Within DFT-r2SCAN, FeMnTiW in F-43m is found to have a ⟨q_Bader⟩(Ti) of 1.35 e, a ⟨q_Bader⟩(W) of -0.21 e, a ⟨q_Bader⟩(Mn) of -0.53 e and a ⟨q_Bader⟩(Fe) of -0.60 e.